{"formula": "amorphous In-Ga-Zn-O (In:Ga:Zn = 2:1:1)", "case": "O atom (of a hydroxyl; neighbours Ga at 1.94 Å (which has 4 O), Zn at 2.19 Å (5 O), Zn at 2.31 Å (4 O); H at 0.973 Å; 0.97 Å from the defect) at interstitial H (charge +1; as a hydroxyl; nearest metals Zn at 2.4 Å, Ga at 2.5 Å, In at 2.7 Å, Zn at 2.8 Å and Ga at 3.1 Å)", "xc": "LAK on r2SCAN geometries", "remark": "such values missed their lab check; a learned potential made the glass", "¹⁷O QCC (C_Q) [MHz]": -6.20, "EFG asymmetry parameter η": 0.71}
{"formula": "low quartz (silicon dioxide)", "case": "F_i–Sn_Si, charge -1, atom: O with 1 Si at 1.59 Å and 1 Sn at 1.96 Å, 2.0 Å from the defect", "xc": "HSE06 ΔSCF on r2SCAN geometries", "remark": "such values missed their lab check", "O 1s core-level shift relative to the perfect crystal [eV]": -2.21}
{"formula": "HfF4 surface with (100) orientation", "case": "reaction Hf* + 4 F* + 3 SiBr4(g) → Hf vacancy + HfFBr3(g) + 3 SiFBr3(g) at a top Hf atom (originally bonded to 6 F), 1.52 nm² cell", "xc": "ωB97M-V//r2SCAN+rVV10", "remark": "r2SCAN+rVV10 missed its lab check on which materials etch", "ΔE_overall per atom removed [eV]": 2.65}
{"formula": "oxygen vacancy (V_O) in amorphous indium gallium zinc oxide with In:Ga:Zn = 1:1:2", "case": "162-atom sample no. 4", "xc": "HSE06 + transition-state theory with r2SCAN prefactors", "remark": "a learned potential made the glass; not checked against measurements; corrected for the glass's own relaxation", "log10 of the defect diffusion coefficient in cm²/s at 100 °C, with the Fermi level at the CBM and trapping at charge 0": -18.3, "log10 of the defect diffusion coefficient in cm²/s at 200 °C, with the Fermi level at the CBM and trapping at charge 0": -14.8, "log10 of the defect diffusion coefficient in cm²/s at 300 °C, with the Fermi level at the CBM and trapping at charge 0": -12.5, "log10 of the defect diffusion coefficient in cm²/s at 400 °C, with the Fermi level at the CBM and trapping at charge 0": -10.8}
{"formula": "bare Ru(0001) surface", "case": "reaction Ru(acac)2(CO)2 → Ru(acac)(CO)2* + acac* (Ru(acac)2(CO)2 = bis(acetylacetonato)dicarbonylruthenium), 1.57 nm² cell", "xc": "optB88-vdW//r2SCAN+rVV10", "remark": "not checked against measurements", "energy change from isolated reactants to adsorbed products, surface annealed [eV]": -3.58}
{"formula": "amorphous In-Ga-Zn-O (In:Ga:Zn = 1:3:2)", "case": "Ga atom (bonded to 5 O; to 4 O without the defect; 3.39 Å from the defect) at interstitial H (charge -1; as a hydroxyl; nearest metals Zn at 2.6 Å, Ga at 2.6 Å, Ga at 2.7 Å, In at 3.3 Å and In at 3.3 Å)", "xc": "LAK on r2SCAN geometries", "remark": "such values missed their lab check; a learned potential made the glass; metals trap two of the electrons, and in HSE06 such forms are almost never as stable as charge +1", "C_Q(⁷¹Ga) [MHz]": -30.0}
{"formula": "interstitial O in a stack with an a-Al2O3 dielectric and Ru(0001) top and bottom electrodes", "case": "8.3 Å from the electrode's outer plane at interface 1, in the amorphous Al2O3, 10.5×10¹³ per cm²", "xc": "r2SCAN meta-GGA", "remark": "one site in one model", "defect charge state q at the Fermi level of the electrode [e]": -2, "Bader electrons gained by the electrode from the defect": -0.78, "Bader charge on O [e]": -1.72, "shortest interatomic distance from the O atom to a bonded neighbor, Al [Å]": 1.79}
{"formula": "aqueous conversion of [WO(HO2)(H2O2)(O2)(OH)] (pentagonal bipyramidal, singlet, ligand bound by 3 O and 2 OH, protonated at O and coordinated O ×2) to [WO(HO2)2(O2)(H2O)] (pentagonal bipyramidal, singlet, ligand bound by 4 O and 1 OH, protonated at O and coordinated O)", "case": "balanced by liquid water; ligand, in any protonation state: peroxide", "xc": "ωB97M-V/SMD//B3LYP-D4 with 12 explicit outer waters and a learned potential's vibrations", "remark": "not checked against measurements; unsure by about 10 kJ/mol", "Gibbs energy change under standard-state conditions at 25 °C [kJ mol⁻¹]": 7.0}
{"formula": "slab of hexagonal wurtzite AlN(0001) in contact on both sides with the N-terminated surface of short-circuited WN(0001) electrodes", "case": "8 cation planes thick, NiAs-type WN strained to fit the film, abrupt single-domain model", "xc": "RPBE on r2SCAN+rVV10 geometries", "remark": "the same calculation in r2SCAN+rVV10 missed its lab check; an electrode reconstructed; sensitive to spin; includes any change in the interface's bonding", "ferroelectric modulation of the electron barrier height (polarisation away from minus towards the electrode) [eV]": -0.08}
{"formula": "selenium–gold neutral-atom pair in isolation", "case": "lowest electronic state found, positive if the Au end is positive", "xc": "scalar-relativistic r2SCAN", "dipole moment μ at an interatomic distance of 1.4 Å [D]": 1.04, "dipole moment μ at an interatomic distance of 1.5 Å [D]": 1.30, "dipole moment μ at an interatomic distance of 1.6 Å [D]": 1.50, "dipole moment μ at an interatomic distance of 1.8 Å [D]": 1.78, "dipole moment μ at an interatomic distance of 2 Å [D]": 1.93, "dipole moment μ at an interatomic distance of 2.2 Å [D]": 1.99}
{"formula": "gas-phase reaction SiH(CH3)3 + CH3OH → Si(CH3)3(OCH3) + H2", "xc": "ωB97X-D3(BJ)", "d(Si-H) for the reacting bond of reactant 1 [Å]": 1.49, "Mayer bond order of the first reactant's reacting silicon–hydrogen bond": 0.94, "first reactant's Hirshfeld charge on silicon [e]": 0.36, "internuclear distance of the reacting H–O bond in the second reactant [Å]": 0.96, "Mayer bond order of the second reactant's reacting hydrogen–oxygen bond": 0.98}
{"formula": "amorphous form of InGaZnO4", "case": "O atom (bonded to 3 In and 1 Zn; to 3 In and 1 Ga without the defect; 3.47 Å from the defect) at interstitial H (charge -1; as a hydroxyl; nearest metals Zn at 2.3 Å, Ga at 2.3 Å, In at 2.6 Å, Ga at 2.7 Å and Ga at 3.2 Å)", "xc": "r2SCAN meta-GGA", "remark": "not checked against measurements; a learned potential made the glass; it may ionize in a larger cell; metals trap two of the electrons, and in HSE06 such forms are almost never as stable as charge +1; includes a lasting rearrangement of the glass; without the cell's charged background, about 0.2 eV higher per unit of positive charge; with the core hole its sign may differ", "initial-state O 1s core-level binding energy shift relative to the O average in the defect-free film [eV]": -0.11, "initial-state O 1s core-level shift (CLS) from the same atom's binding energy in the pristine structure [eV]": -0.15}
{"formula": "gaseous CoOI", "case": "name: iodooxocobalt", "xc": "ωB97M-V//ωB97X-D3(BJ)", "GS spin multiplicity": 5}
{"formula": "α-aluminum oxide", "case": "As_O defect, charge +5, As relaxed off the site, like an interstitial beside a vacancy, no free-carrier scattering, 1e20 defects/cm³, averaged over directions", "xc": "r2SCAN + T-matrix and Boltzmann transport", "remark": "this method missed its lab check on dopants that give free carriers; the defect's scattering is probably a little low", "300 K lattice thermal conductivity with phonon MFPs boundary-limited to 20 nm [W/m·K]": 8.93, "300 K lattice thermal conductivity with phonon MFPs boundary-limited to 100 nm [W/m·K]": 12.8, "300 K lattice thermal conductivity with phonon MFPs boundary-limited to 1000 nm [W/m·K]": 17.7}
{"formula": "F occupying the oxygen site in a-Ga2O3", "case": "at an O site originally bonded to Ga at 1.86 Å, Ga at 1.86 Å, Ga at 1.91 Å", "xc": "HSE06 (relaxed in HSE06)", "remark": "a learned potential made the glass; not checked against measurements; one site in one model", "ΔE_rxn of O vacancy filling (½F2 reference, charge 0 → +1, EF = EC, negative when favored) [eV]": -3.36, "ΔE_rxn of O vacancy filling (½F2 reference, charge +2 → +1, EF = EC, negative when favored) [eV]": -6.25}
{"formula": "reaction Ta(CH3)* + H* → Ta* + CH4* on Al-terminated Al3Ta(110)", "xc": "harmonic transition-state theory on r2SCAN+rVV10//rev-vdW-DF2", "remark": "the same calculation in rev-vdW-DF2 missed its lab check on barriers; the saddle is only one stage's, and another may be higher; DFT didn't follow the whole path", "300 °C reverse rate constant per site at unit coverages, log10(k/s⁻¹)": 9.2}
{"formula": "TiSi2(001) (Strukturbericht C54, clean surface)", "case": "N atom (bonded to O, and to 2 Si and Ti of the surface) of intact adsorbed NO, coverage 0.64 per nm²", "xc": "r2SCAN on r2SCAN+rVV10 geometries", "remark": "the thin slab distorts; the surface is metastable, as it has a lower form; at best metastable, as a reacted form is lower", "ground-state Bader charge of N [e]": -1.24, "Bader charge of N with the core hole (hole charge included) [e]": -1.07, "core-hole-induced increase in the adsorbate's Bader electron count (overestimates CT)": 0.65}
{"formula": "N-doped 4H-SiC (P6₃mc, 1.3×10²¹ cm⁻³, 2.78% of C sites substituted)", "case": "periodic array of neutral dopants, site beside 4 Si (hexagonal), at the undoped r2SCAN lattice, site symmetry 3m, no spin-orbit coupling", "xc": "LAK on r2SCAN geometries", "remark": "the same calculation in HSE06 missed its lab check; another form is close in energy, and other methods may prefer it", "optical effective mass along the c axis (undoped host, rigid bands, same electron concentration) [m_0]": 0.707, "optical effective mass for E ⊥ c (pure host, rigid bands, equal electron count) [m_0]": 0.387}
{"formula": "InAl7N8", "sg": "Cm, monoclinic", "case": "Fe_Al defect, an ordered alloy, on the 2a site with 4 N neighbours at a mean 1.91 Å", "xc": "r2SCAN meta-GGA", "net atomic charge of Fe from Bader analysis, defect charge state +2 [e]": 1.56, "net atomic charge of Fe from Bader analysis, defect charge state +1 [e]": 1.54, "net atomic charge of Fe from Bader analysis, defect charge state 0 [e]": 1.52, "net atomic charge of Fe from Bader analysis, defect charge state -1 [e]": 1.17}
{"formula": "rutile polymorph of TiO2", "case": "(101) film at -1% biaxial strain, space group P21/c, the ideal rutile cell's axes, single domain at 0 K and fixed strain", "xc": "r2SCAN+rVV10 with its own Born charges and ε∞", "remark": "this method missed its lab check; functionals disagree over twofold along one direction; undoped rutile TiO2 comes out much too soft", "εa(0)": 198, "b-axis static k value": 183, "static dielectric tensor component εcc": 289}
{"formula": "gaseous GaI", "case": "name: gallium monoiodide", "xc": "CCSD(T)//ωB97X-D3(BJ)", "remark": "not checked against measurements; the ion may have a lower form", "ionization energy (adiabatic) [eV]": 9.09}
{"formula": "gas-phase dissociation InMe2(NEtMe) → InMe(NEtMe) + CH3", "xc": "PBE0-D3(BJ)//ωB97X-D3(BJ)", "remark": "not checked against measurements", "bond dissociation energy D_0 [eV]": 2.61}
{"formula": "Al(N(CH3)2)F fragment adsorbed on the (110) surface of RhAl terminated by both aluminum and rhodium", "xc": "r2SCAN+rVV10//rev-vdW-DF2", "remark": "the same calculation in rev-vdW-DF2 missed its lab check", "formation energy relative to Al(s), CH4(g), NH3(g), HF(g) and H2(g) [eV]": -1.86}
{"formula": "4H-silicon carbide", "case": "H_i–Vac_C, 4H polytype, charge +1, Cs symmetry", "xc": "RPBE at r2SCAN's lattice", "remark": "may depend on the cell's size and k-points", "minimum H-Si bond distance at the defect site [Å]": 1.573}
{"formula": "reaction Hacac* → acac* + H* on Al/Co-terminated CoAl(110)", "case": "Hacac: acetylacetone (enol), acac: acetylacetonate", "xc": "harmonic transition-state theory on r2SCAN+rVV10//rev-vdW-DF2", "remark": "the same calculation in rev-vdW-DF2 missed its lab check on barriers; the slab's lower magnetic state isn't used", "decadic logarithm of the forward rate coefficient in s⁻¹ at 200 °C": 11.8, "decadic logarithm of the forward rate coefficient in s⁻¹ at 300 °C": 12.0, "decadic logarithm of the forward rate coefficient in s⁻¹ at 400 °C": 12.2, "300 °C reverse rate constant per site at unit coverages, log10(k/s⁻¹)": 0.6, "log10 γ at 300 °C, γ = reaction probability per gas-surface collision": 0.0}
{"formula": "MgAg2In", "sg": "Fm-3m", "xc": "TASK", "remark": "not checked against measurements; the lattice has imaginary phonons at 295 K in one or more functionals", "specific Sharvin conductance, (001) plane [×10¹⁵ S/m²]": 0.618, "specific Sharvin conductance, (110) plane [×10¹⁵ S/m²]": 0.607, "specific Sharvin conductance, (111) plane [×10¹⁵ S/m²]": 0.629, "ballistic conductance per area, mean over all planes [×10¹⁵ S/m²]": 0.617}
{"formula": "zinc-blende indium(III) arsenide", "sg": "F-43m, cubic", "case": "C_i defect", "xc": "DD-RSH-CAM", "remark": "this charge state isn't settled", "shortest C–As bond length, q = +1 [Å]": 1.89}
{"formula": "interstitial molecular H2 in amorphous indium zinc oxide (In:Zn = 2:1)", "case": "mean over sites beside voids", "xc": "r2SCAN + transition-state theory", "remark": "a learned potential made the glass; not checked against measurements; only 4 of 8 sites gave a value", "log10 rate constant (s⁻¹) for the lowest-barrier conversion of H2 into one metal-bound H and a hydroxyl, q = 0, T = 100 °C": 5.5, "log10 rate constant (s⁻¹) for the lowest-barrier conversion of H2 into one metal-bound H and a hydroxyl, q = 0, T = 250 °C": 7.4, "log10 rate constant (s⁻¹) for the lowest-barrier conversion of H2 into one metal-bound H and a hydroxyl, q = 0, T = 400 °C": 8.3}
{"formula": "Cu", "sg": "Fm-3m", "case": "interstitial C at the coherent twin boundary on (111)", "xc": "PBEsol on r2SCAN geometries", "remark": "not checked against measurements", "segregation energy at the lowest-energy site in the fault (negative = bound) [eV]": -0.103}
{"formula": "reaction Cu(dmap)2(g) + 4 [AlH(CH3)2]2(g) → CuAl2(s) + 2 Al(dmap)(CH3)2(g) + 4 Al(CH3)3(g) + 4 H2(g)", "case": "dmap: 1-dimethylamino-2-propoxide", "xc": "optB88-vdW//rev-vdW-DF2", "remark": "this method missed its lab check, putting depositions too far uphill", "electronic energy change of the reaction, ΔE [eV]": -2.30, "Gibbs free energy change at 200 °C for gaseous reactants and products each at 1 bar [eV]": -5.72, "Gibbs free energy change at 300 °C for gaseous reactants and products each at 1 bar [eV]": -6.37, "Gibbs free energy change at 400 °C for gaseous reactants and products each at 1 bar [eV]": -7.04}
{"formula": "β-Si3N4(0001) covered with NH2 (6.0 nm⁻²) and NH (6.0 nm⁻²)", "case": "band of the C-C stretch of CH bonded to two C and Hf (the higher in wavenumber of 2 such; 2 modes per cell) at the reacting site after the step N-H* + HfCp(NMe2)3 → N-Hf(C5H5)(NMe2)2* + HNMe2, 1.5 nm² cell", "xc": "r2SCAN+rVV10", "remark": "such values missed their lab check in r2SCAN+rVV10; the product may have lower forms", "intensity-weighted average harmonic wavenumber [cm^-1]": 1392, "harmonic frequency with H replaced by D [cm^-1]": 1365}
{"formula": "the reaction SiN(C(CH3)(NCH3))(CH3)* → Me-amd* + Si* on Si-terminated NiSi2(111)", "case": "Me-amd: N,N'-dimethylacetamidinate", "xc": "r2SCAN+rVV10//rev-vdW-DF2", "remark": "not checked against measurements", "reaction energy with each species adsorbed separately [eV]": -0.22}